compound  case  functional  remark  result
a-SiO2 with a surface OH coverage of 4.1 per nm²  bis(cyclopentadienyl)dimethylhafnium adsorbed on a full inhibitor layer of bis(dimethylamino)dimethylsilane (bound by SiMe2(NMe2)2 + H* → SiC4H12N* + C2H7N; 2.1 per nm²), less one molecule per cell,, 1.45 nm² cell  rev-vdW-DF2//r2SCAN+rVV10  not checked against measurements; one patch of a glass that a learned potential made; the reference layer relaxed to a lower form; the slab has a lower form  molecular E_ads, negative for exothermic adsorption -0.73 eV
thermal IrSi ALD on IrSi(011) (Si termination, b < a < c) with IrH(PF3)4 precursor followed by SiH2Cl2 co-reactant  doses: 10 Pa for 2 s then 100 Pa for 10 s, with 5 s purges  a mean-field microkinetic model on rev-vdW-DF2 (worse than guessing on published processes)  this model missed its lab check; growth from the precursor alone may be false; saturation is unsure, as dense layers rebuild the surface; no growth of IrSi; that may be false, as this functional puts deposition too far uphill  net GPC (Ir, 200 °C) 0.00 atoms/nm²; net GPC (Si, 200 °C) 0.00 atoms/nm²
initially bare amorphous InGaZnO4 surface after substitution of 2 F for each of 1.7 O atoms per nm²  reaction O(surface) + 2 HF(g) → 2 F(surface) + H2O(g), 1.16 nm² cell  RPBE//r2SCAN+rVV10  not checked against measurements; one patch of a glass that a learned potential made  average reaction energy from zero to this coverage -1.41 eV; ΔEr averaged over the coverage interval starting at 0.9 nm⁻² and ending at this coverage -1.65 eV
wurtzite GaN co-doped with Zn (12.5% of cation sites) and Ti (12.5% of cation sites)  stress-free, one quasi-random Ga36Zn6Ti6N48 cell  HSE06 hybrid DFT  not checked against measurements  unit-cell edge length a 3.213 angstrom; c-axis lattice parameter 5.180 angstrom
phosphorus-doped 2H-MoTe2 (P63/mmc) at a doping level of 5.4×10²⁰ atoms/cm³ (2.08% Te-site substitution)  bulk layered crystal, periodic array of neutral dopants, at the undoped r2SCAN+rVV10 lattice, no spin-orbit coupling  LAK on r2SCAN+rVV10 geometries  not checked against measurements; its carriers are neither clearly free nor bound  ΔEC on doping (host-core aligned) 0.034 eV; Bloch spectral weight of the CB edge 96 %; P character of the CBM 0.3 %; conduction band edge spin splitting (minority minus majority) 0.021 eV
amorphous multicomponent oxide with In, Ga and Zn cations in a mole ratio of 2:1:3  O atom (bonded to 1 In and 3 Zn at 1.99 to 2.16 Å), defect-free, quenched sample 1  r2SCAN meta-GGA  such values missed their lab check; a learned potential made the glass  ¹⁷O quadrupole coupling constant (C_Q) -2.61 MHz; asymmetry ηQ of the quadrupole coupling tensor 0.60
lone Au adatom on a suspended 1H-MoS2 sheet, one layer thick, where the three S columns around one ring are vacant  where it lands  r2SCAN+rVV10  this method missed its lab check  vertical distance from the sheet midplane 1.98 angstrom
gas-phase reaction Al(EtCp)Cl2 → AlHCl2 + cyclo[C(CHCH3)CHCHCHCH]  -  r2SCAN-D4//PBE0-D3(BJ)  not checked against measurements  ΔrH(298 K) 191.1 kJ mol⁻¹